Simulation summary

Within PBEsol on rescaled r2SCAN geometries, a free-standing 0.66 nm thick (112) film of NbP (space group I41md) (6 atomic layers, unlike faces with the top one Nb-terminated, with 3.4 F atoms/nm² adsorbed in an ordered layer on the top face, 300 K, current along [11-1]) (remark: not checked against measurements; functionals differ widely on its moments) is found to have a width-normalized ballistic conductance at ΔE_F = -0.2 eV of 1.87 G₀/nm, a width-normalized ballistic conductance at ΔE_F = -0.1 eV of 1.94 G₀/nm, a width-normalized ballistic conductance at ΔE_F = +0.1 eV of 2.72 G₀/nm and a width-normalized ballistic conductance at ΔE_F = +0.2 eV of 1.92 G₀/nm. A Zn atom (bonded to 4 O; 3.94 Å from the defect) at an O vacancy (charge 0; the missing O was bonded to 1 Ga and 2 Zn; nearest metals Zn at 1.3 Å, Ga at 1.6 Å, Ga at 2.8 Å, Zn at 2.9 Å and Zn at 3.4 Å) in amorphous indium gallium zinc oxide with an atomic ratio of In:Ga:Zn = 1:3:6 was studied in DFT (r2SCAN) (remark: not checked against measurements; a learned potential made the glass; with the core hole its sign may differ), where its Zn 1s binding energy shift in the initial-state approximation, relative to the Zn mean in the pristine film equals 0.29 eV and its Zn 1s binding energy shift in the initial-state approximation, relative to the same atom without the defect equals 0.06 eV. Within r2SCAN+rVV10, polar o-Hf0.75Zr0.25O2 with 6.25% of the cations replaced by Al and 1.56% of the O sites left vacant as compensation (σ = 0, Hf23Zr7Al2O63 SQS (one configuration), lowest path found for P reversal of 32 f.u., no constraint on the path) (remark: not checked against measurements) is found to have an activation barrier for ferroelectric switching of 31.0 meV per formula unit. amorphous indium gallium zinc oxide with an atomic ratio of In:Ga:Zn = 1:1:4 (in the absence of defects) was studied in HSE06 ΔSCF on r2SCAN geometries (remark: such values missed their lab check; a learned potential made the glass), where its mean over 6 quenched samples of the change in the mean E_B(O 1s) − E_B(Ga 2p) relative to crystalline β-Ga2O3 equals -0.24 eV, its change in mean BE(O 1s) − BE(Ga 2p), quenched minus crystalline β-Ga2O3, lowest of 6 quenched samples equals -0.45 eV, its change in the mean O 1s − Ga 2p binding-energy difference relative to crystalline β-Ga2O3, highest of 6 quenched samples equals -0.14 eV, its sample-to-sample variation (1σ) of the shift in the average O 1s minus Ga 2p binding-energy separation for 6 quenched samples equals 0.12 eV, its sample-averaged shift (6 quenched samples) in the mean O 1s minus In 3d binding-energy difference, referenced to crystalline In2O3 equals 0.09 eV and its change in the average core-level binding-energy difference O 1s minus In 3d from crystalline In2O3, minimum among 6 quenched samples equals 0.01 eV. C on N's site next to a vacancy of Al in wurtzite AlN (space group P63mc) (net spin 0 μB at charge 0 and 1 μB at charge -1, in a metastable form at charge -1) was studied in DFT (r2SCAN) (remark: it has rearranged away from the named sites; one charge is never the lowest (negative U); the same atoms are lower as another defect; such energies were too low in their lab check), where its E_em for electron capture at q = 0 (vertical, if radiative) equals 0.60 eV, its vertical defect-to-conduction-band transition energy, initial charge -1 equals 2.38 eV, its vertical transition energy for radiative hole capture, initial charge state -1 equals 2.53 eV and its vertical absorption energy for exciting a valence band electron to the defect at charge 0 equals 4.31 eV. The recoil ejection of H from the surface of hydroxylated anatase TiO2(001), with 4.7 terminal OH per nm² (outermost H atom with 1 H-O bond to the surface, 5.955 eV recoil along the outward surface normal, 1.28 nm² cell, 0 K, single trajectory) was studied in r2SCAN molecular dynamics, where its attractive force drawing H back to the surface after 1.71 fs equals 5.62 eV/Å, its attractive force drawing H back to the surface after 4.1 fs equals 3.11 eV/Å, its attractive force drawing H back to the surface after 8.46 fs equals 0.90 eV/Å and its attractive force drawing H back to the surface after 15.19 fs equals 0.16 eV/Å. Within rev-vdW-DF2, the reaction CoCl2* → CoCl* + Cl* on Al/Co-terminated CoAl(110) precovered with 14.3 Al per nm² (0.91 nm² cell) (remark: this method missed its lab check on clean surfaces' barriers; an adsorbed state may be short-lived; it may split as it lands) is found to have an E_a from the adsorbed reactant of 0.27 eV. The etch step (*O)2Si(OH)2 + HF(g) + NH3(g) → (*O)SiF(OH)2 + *OH + NH3(g) (HF breaking the Si-O back bond, with NH3 as the proton's relay) on amorphous SiO2 with 4.1 OH per nm² (at a site where one Si atom starts bonded to O at 1.60, O at 1.63, O at 1.64, O at 1.64 Å, 1.45 nm² cell) was studied in ωB97M-V//r2SCAN+rVV10 with a CCSD(T) cluster correction (remark: not checked against measurements; one patch of a glass that a learned potential made; one site of one small amorphous model; the surface is metastable, as it has a lower form), where its reaction energy ΔE = E(separated products) − E(separated reactants) equals -0.49 eV and its final-state energy before desorption, relative to the separated reactants equals -1.15 eV.